Crystal	Symmetry	System	Functional	Remark	Result
BaSrFe2N6	Fm-3m	-	WC	-	density of states within about 0.2 eV of the Fermi level 0.974 states/eV per atom; spin polarisation near the Fermi level 25.86 %; largest spin moment on one atom 1.651 μB
cubic CuMgNiSc	F-43m	-	SCAN	-	density of states within about 0.2 eV of the Fermi level 0.624 states/eV per atom; mean Fermi velocity 5.697 10⁵ m/s
orthorhombic ordered Hf2.5Zr0.5GaN	Amm2	on the lattice of ZrV5Ga2N2	WC	-	density of states within about 0.2 eV of the Fermi level 0.527 states/eV per atom
trigonal AuBiIn2Sn	P3m1	-	rVV10	-	density of states within about 0.2 eV of the Fermi level 0.521 states/eV per atom
tetragonal LaN2Rh2Sr	P-4m2	-	HSE06 hybrid DFT	-	density of states within about 0.2 eV of the Fermi level 0.260 states/eV per atom; shear modulus (Hill average) 49.93 GPa; Young's modulus (Hill average) 131.6 GPa; elastic constant C11 309.1 GPa; elastic constant C12 80.42 GPa; elastic constant C13 58.97 GPa
tetragonal Bi2CdN4Si	I-42m	at 10 GPa	MS0	-	density of states within about 0.2 eV of the Fermi level 0.087 states/eV per atom
tetragonal B2CuFeSr	I-4m2	-	DFT-LDA	-	density of states within about 0.2 eV of the Fermi level 0.659 states/eV per atom; largest spin moment on one atom 0.000 μB
cubic InPdPtSc	F-43m	-1.2% biaxial strain in the (111) plane	DFT-LDA	-	density of states within about 0.2 eV of the Fermi level 0.477 states/eV per atom; mean Fermi velocity 6.592 10⁵ m/s
orthorhombic CGe3Si2	Imm2	at 20 GPa	DFT (PBEsol)	-	density of states within about 0.2 eV of the Fermi level 0.077 states/eV per atom
tetragonal Al2Fe3Ge	P4/mmm	-	r2SCAN meta-GGA	doubtful: it relaxed to a cell whose proportions differ from the given one's by over 8%	density of states within about 0.2 eV of the Fermi level 0.735 states/eV per atom; spin polarisation near the Fermi level -54.75 %; elastic constant C11 55.35 GPa; elastic constant C12 177.6 GPa; elastic constant C13 53.97 GPa; elastic constant C33 246.8 GPa
cubic CdNiPbRu	F-43m	-	DFT (PBEsol)	-	density of states within about 0.2 eV of the Fermi level 0.658 states/eV per atom; mean Fermi velocity 4.024 10⁵ m/s; shear modulus (Hill average) 28.07 GPa; Young's modulus (Hill average) 79.12 GPa; elastic constant C11 155.5 GPa; elastic constant C12 140.9 GPa
tetragonal TiZnZr2	P4/mmm	-	TPSS	-	density of states within about 0.2 eV of the Fermi level 1.225 states/eV per atom; mean Fermi velocity 2.593 10⁵ m/s
tetragonal AsAu2BBa	I4mm	-	r2SCAN+D3(BJ)	-	density of states within about 0.2 eV of the Fermi level 0.281 states/eV per atom
TiCuAl3	I4mm	-	mBEEF	doubtful: the average over energy may be far from the value at the Fermi level itself, and can even change the other way	density of states within about 0.2 eV of the Fermi level 0.363 states/eV per atom
cubic CoRuSc2	Fm-3m	-	r2SCAN meta-GGA	-	density of states within about 0.2 eV of the Fermi level 0.514 states/eV per atom; mean Fermi velocity 6.222 10⁵ m/s; Drude plasma energy (mean over directions) 5.996 eV; resistivity times mean free path, ρλ (mean over directions) 8.971 10⁻¹⁶ Ω m²
cubic F6LaW	Fm-3m	-	DFT (PBEsol)	-	density of states within about 0.2 eV of the Fermi level 1.697 states/eV per atom; shear modulus (Hill average) 20.25 GPa; Young's modulus (Hill average) 56.02 GPa; elastic constant C11 204.2 GPa; elastic constant C12 17.51 GPa; elastic constant C44 1.41 GPa
cubic GaPtSi	F-43m	-	r2SCAN+rVV10	-	density of states within about 0.2 eV of the Fermi level 0.334 states/eV per atom; mean Fermi velocity 9.497 10⁵ m/s; Drude plasma energy (mean over directions) 7.328 eV; resistivity times mean free path, ρλ (mean over directions) 9.700 10⁻¹⁶ Ω m²
Pb4PtS4Se	R-3m	-	OFR2	doubtful	density of states within about 0.2 eV of the Fermi level 0.395 states/eV per atom
monoclinic molybdenum diarsenide	C2/m	-	DFT (PBEsol)	-	density of states within about 0.2 eV of the Fermi level 0.347 states/eV per atom; shear modulus (Hill average) 95.30 GPa; Young's modulus (Hill average) 237.5 GPa; Poisson's ratio (Hill average) 0.246; longitudinal speed of sound in a polycrystal 5.878 km/s; transverse speed of sound in a polycrystal 3.411 km/s
orthorhombic Ge3Y	Cmcm	-	HISS	-	density of states within about 0.2 eV of the Fermi level 0.239 states/eV per atom
tetragonal ordered Hf0.5Ti0.5Al	P4/mmm	-	optB88-vdW	-	density of states within about 0.2 eV of the Fermi level 0.795 states/eV per atom; mean Fermi velocity 4.196 10⁵ m/s; shear modulus (Hill average) 63.12 GPa; Young's modulus (Hill average) 158.8 GPa; elastic constant C11 165.3 GPa; elastic constant C12 85.31 GPa
cubic Co4GaLu	F-43m	-	r2SCAN meta-GGA	-	density of states within about 0.2 eV of the Fermi level 1.082 states/eV per atom; spin polarisation near the Fermi level -52.18 %; largest spin moment on one atom 1.795 μB
orthorhombic MoRu2Ti	Cmcm	-	OFR2	-	density of states within about 0.2 eV of the Fermi level 0.890 states/eV per atom
cubic FePd7	Fm-3m	-	r2SCAN+rVV10	-	density of states within about 0.2 eV of the Fermi level 1.008 states/eV per atom; spin polarisation near the Fermi level -58.42 %; largest spin moment on one atom 3.626 μB